Simulation summary

Crystal & Space group & Case & Theory & Result \\
\hline
rhombohedral perovskite CsGeCl3 & - & gap: HSE06, wavelength: 589, thickness: 500 & an independent-particle absorption spectrum (r2SCAN+rVV10, shifted to HSE06's gap) & theoretical height of the onset of absorption above the band gap 0.02 eV; spread of the onset of absorption between polarisations 0.09 eV; absorption coefficient at 589 nm 0.00 per μm; limiting solar efficiency of a film 500 nm thick 13.2 %; refractive index at 589 nm 2.17; birefringence at 589 nm 0.057 \\
NaLuTe2 & R-3m, No. 166 & gap: HSE06, wavelength: 589, thickness: 500 & an independent-particle absorption spectrum (r2SCAN, shifted to HSE06's gap) & theoretical height of the onset of absorption above the band gap 1.30 eV; refractive index at 589 nm 2.80; birefringence at 589 nm 0.262 \\
Li4Re4O7SF16 & Pm & gap: HSE06, wavelength: 589, thickness: 500 & an independent-particle absorption spectrum (r2SCAN, shifted to HSE06's gap) & theoretical height of the onset of absorption above the band gap 0.19 eV; refractive index at 589 nm 1.97; birefringence at 589 nm 0.227 \\
Sr2ZnO2Cl2 & I4/mmm & gap: HSE06, wavelength: 589, thickness: 500 & an independent-particle absorption spectrum (r2SCAN, shifted to HSE06's gap) & theoretical height of the onset of absorption above the band gap 1.98 eV; refractive index at 589 nm 1.88; birefringence at 589 nm 0.015 \\
CuGaCl4 & P-42c, No. 112 & gap: HSE06, wavelength: 193, thickness: 500 & an independent-particle absorption spectrum (r2SCAN, shifted to HSE06's gap) & theoretical height of the onset of absorption above the band gap 0.12 eV; refractive index at 193 nm 1.58; birefringence at 193 nm 0.008 \\
Li2MgGeO4 & Pmn21, No. 31 & gap: HSE06, wavelength: 589, thickness: 500 & an independent-particle absorption spectrum (r2SCAN, shifted to HSE06's gap) & theoretical height of the onset of absorption above the band gap 0.03 eV; refractive index at 589 nm 1.67; birefringence at 589 nm 0.007 \\
double perovskite Ca3TeO6 & - & gap: HSE06, wavelength: 589, thickness: 500 & an independent-particle absorption spectrum (r2SCAN, shifted to HSE06's gap) & theoretical height of the onset of absorption above the band gap 0.51 eV; spread of the onset of absorption between polarisations 0.06 eV; absorption coefficient at 589 nm 0.00 per μm; limiting solar efficiency of a film 500 nm thick 0.0 %; refractive index at 589 nm 1.84; birefringence at 589 nm 0.018 \\
LiZnVO4 & R3, No. 146 & gap: HSE06, wavelength: 589, thickness: 500 & an independent-particle absorption spectrum (r2SCAN, shifted to HSE06's gap) & theoretical height of the onset of absorption above the band gap 0.06 eV; refractive index at 589 nm 1.94; birefringence at 589 nm 0.014 \\
PbLu3V4O16 & I-4 & gap: HSE06, wavelength: 589, thickness: 500 & an independent-particle absorption spectrum (r2SCAN, shifted to HSE06's gap) & theoretical height of the onset of absorption above the band gap 0.02 eV; refractive index at 589 nm 2.28; birefringence at 589 nm 0.166 \\